Computed values

At the HSE06 level, beta-KSiH3 [Pnma] shows a calculated energy band gap of 3.2 eV.
According to PBE, NiAs-type CrTe [P63/mmc] has a mass density of 6.42 g/cm³, a formation energy with respect to competing phases of 153 meV atom⁻¹, an atomisation energy per atom of 3.28 eV/atom and an electronic DOS g(EF) of 0.45 per eV per atom.
At the r²SCANh level, HfO2 [Pca21] shows a calculated smallest direct gap of 6.10 eV and a mass density of 10.52 g/cm³. Experiment gives HfO2 (phase not stated) a smallest direct gap of 5.9 eV. Experiment gives HfO2 (tetragonal, P42/nmc) a density of 10010 kg/m³.
At the r2SCAN level, CsCuPdF5 [Imma] shows a highest magnetic moment on any atom of 0.76 μB, a μ0M of 0.00 T and an energy of the lowest non-ferromagnetic order relative to the ferromagnetic state of -28 meV per magnetic atom.
At the r2SCAN level, tetragonal Ac2MgS4 [I-42d] shows a mass density of 5.69 g/cm³, a formation energy with respect to competing phases of 125 meV atom⁻¹ and an atomisation energy per atom of 5.11 eV/atom.
According to r²SCAN+rVV10, monoclinic BaSr3SbI5 [P2/m] has a magnetization M of 0.0 μB/atom.
At the linear response in PBEsol level, hexagonal Pb3TaS2 [P-6m2] shows a total EPC strength of 1.22.
According to r2SCAN, orthorhombic NaCo2ScO6 [Pmc2_1] has a formation energy from the elements of -1.8 eV/atom.
According to HSE06, orthorhombic CsCu3TiS4 [C222_1] has a calculated smallest direct gap of 2.64 eV.
At the r²SCAN+rVV10 level, orthorhombic TlAgCd2Se4 [Pmn2_1] shows a formation energy from the elements of -0.5 eV/atom.
According to r2SCAN, tetragonal Ti2NbRu [P4/mmm] has an atomic volume of 16 Å3/atom.
At the r2SCAN level, hexagonal CaAgPb [P-6m2] shows a formation energy from the elements of -0.5 eV/atom.
At the r²SCAN with independent particles and HSE06's gap, at long wavelengths level, tetragonal CsK3Pd2H4 [P4/mmm] (gap: HSE06, wavelength: 589, thickness: 500) shows a static refractive index in the independent-particle approximation of 2.22 and a long-wavelength birefringence in the independent-particle approximation of 0.395.
At the r2SCAN level, tetragonal Lu2Au2In [P4_2/mnm] shows an atomic volume of 22 Å3/atom.
At the r2SCAN level, triclinic KSrNbO4 [P-1] shows a magnetization M of 0.0 μB/atom.
According to r2SCAN, ZnCr2F6 [P21/c] has a highest magnetic moment on any atom of 3.09 μB, a μ0M of 0.00 T and an energy of the lowest non-ferromagnetic order relative to the ferromagnetic state of -1 meV per magnetic atom.
According to optB86b-vdW, orthorhombic Cd(NH2)I [Pmma] has an exfoliation energy of 20.6 meV Å⁻², a depth of the highest occupied state below the vacuum level in an isolated layer of 5.69 eV, an areal magnetization of an isolated monolayer of 0 μB per nm², a calculated offset of the lowest direct gap above the band gap Eg in a free-standing single layer of 0.00 eV and a calculated Eg(monolayer) − Eg(bulk) of 0.30 eV.
According to r²SCAN+U, monoclinic MnGeF8 [C2/c] (remark: the magnetic order is undecided) has a magnetization M of 0.0 μB/atom.
At the r2SCAN level, monoclinic Li3DyS3 [Pm] shows an atomic volume of 19 Å3/atom.
According to r2SCAN, InO(OH) [Pmn21] has a mass density of 6.12 g/cm³, a formation energy with respect to competing phases of -3 meV atom⁻¹ and an atomisation energy per atom of 4.18 eV/atom. When it is measured, the density is 6.25 g/cm³ (X-ray density).
According to r2SCAN, NaLaZn2Sn2 [P63/mmc] (no spin) has a bulk elastic modulus of 42 GPa.
At the r2SCAN level, tetragonal Cu2ZnO4 [I4_1/a] shows a formation energy from the elements of -0.9 eV/atom.
At the r²SCAN+rVV10 level, orthorhombic MnZn2P2 [Fdd2] shows an atomic volume of 18 Å3/atom.
According to r2SCAN, tetragonal Y2MgPd2 [P4/mbm] has a mass density of 6.19 g/cm³, a formation energy with respect to competing phases of 2 meV atom⁻¹, an atomisation energy per atom of 4.41 eV/atom and an electronic DOS g(EF) of 0.70 per eV per atom.
According to HSE06, rhombohedral NaLaTc2O6 [R32] has a calculated energy band gap of 2.6 eV.
At the HSE06 level, dolomite-type MgSn(BO3)2 shows a calculated energy band gap of 5.9 eV.
At the r²SCAN+U+rVV10 level, rhombohedral Tl3VI6 [R3] shows a formation energy from the elements of -0.6 eV/atom.
At the r²SCAN+U level, monoclinic Na5Fe3O8 [P2/m] shows a mass density of 3.98 g/cm³ and an electronic DOS g(EF) of 0.19 per eV per atom.
According to r²SCAN+U, triclinic Fe3Ti5O12 [P1] has an atomic volume of 11 Å3/atom.
At the r²SCAN+U level, monoclinic LiNiO2 [C2] shows a mass density of 4.92 g/cm³ and a formation energy with respect to competing phases of 16 meV atom⁻¹. Experimentally, LiNiO2 (layered, R-3m) has a density of 4.8 g/cm³ (theoretical (crystallographic) density).
According to r²SCAN+rVV10, Reuss's bound at 300 K, tetragonal ZrOTe [P4/nmm] has a r2SCAN Reuss-averaged bulk modulus at room temperature of 34 GPa.
According to r2SCAN, hexagonal Ta2NiB6 [P6mm] has a formation energy from the elements of -0.4 eV/atom.